DFT results

GGA-PBEsol gives a sheet of Sn6MgZnO8 (+2% biaxial strain in its plane) (remark: doubtful) an ionization potential of 4.82 eV. SCAN predicts that a nanosheet of S1 Se1 Ti1 has an ionization potential of 6.70 eV. vdW-DF-cx predicts that a nanosheet of ordered GaSe₀.₅S₀.₅ (ε_biax = +1% in plane) (remark: doubtful) has an ionization potential of 5.96 eV. HSE predicts that a sheet of PtSe2 has an ionization potential of 6.18 eV. DFT-LDA gives a nanosheet of As2 Se2 Sn1 Te2 (remark: doubtful) an ionization potential of 4.90 eV. BLYP predicts that a sheet of WAsBr (+1% biaxial strain in its plane) (remark: doubtful) has an ionization potential of 5.41 eV. GGA-PBE predicts that a nanosheet of P1 Pb1 has an ionization potential of 5.32 eV. r²SCAN gives a nanosheet of indium(II) telluride an ionization potential of 5.65 eV. HSE gives a sheet of InS (+2.4% uniaxial strain along a shortest lattice vector) an ionization potential of 6.86 eV. optB88-vdW predicts that a nanosheet of ordered WS₁.₅Se₀.₅ (uniaxially strained in-plane by +1%, normal to a shortest lattice vector, remaining dimensions unchanged) (remark: doubtful) has an ionization potential of 5.56 eV. LAK gives a sheet of SnGeSSe (+2% biaxial strain in its plane) (remark: doubtful) an ionization potential of 4.93 eV. GGA-PBE predicts that a nanosheet of ordered W₀.₅Mo₀.₅Se₂ (+2.25% uniaxial strain along the shortest lattice vector) has an ionization potential of 5.25 eV. HSEsol gives a nanosheet of Pt2 S3 Se3 Ti1 (keeping the SnPt₂Se₃S₃ lattice) (remark: doubtful) an ionization potential of 5.51 eV. GGA-PBEsol gives a nanosheet of ordered InSe₀.₅S₀.₅ (ε_biax = +1.5% in plane) (remark: doubtful) an ionization potential of 6.11 eV. MS2 predicts that a nanosheet of vanadium(IV) sulfide (keeping the WS₂ lattice) has an ionization potential of 6.25 eV. GGA-PBE gives a nanosheet of In1 Sb1 Se2 Te1 an ionization potential of 5.22 eV.